First-principles data

1. tetragonal iron monoboride (I41/amd), (110) surface, 6.2 Å film: PBEsol magnetization M 0.72 Bohr magnetons per atom
2. hexagonal iron monoselenide (P63/mmc), (10-10) surface, 12.9 Å film: PBEsol magnetization M 0.98 Bohr magnetons per atom
3. monoclinic Fe2CoNi (Cm), (010) surface, 3.8 Å film: r2SCAN+rVV10 magnetization M 2.20 Bohr magnetons per atom
4. orthorhombic Fe5CoNi2 (Cmm2): PBEsol magnetization M 1.83 Bohr magnetons per atom
5. cubic Mo6CoIr (Pm-3): PBE magnetization M 0.24 Bohr magnetons per atom
6. orthorhombic FeCoNi (Imm2), (010) surface, 7.0 Å film: PBE magnetization M 1.70 Bohr magnetons per atom
7. VGaSb (P3112), (0001) surface, 4.6 Å film: PBEsol magnetization M 0.00 Bohr magnetons per atom
8. orthorhombic Cu2MnGeS4 (Pmn21): r²SCAN magnetization M 0.62 Bohr magnetons per atom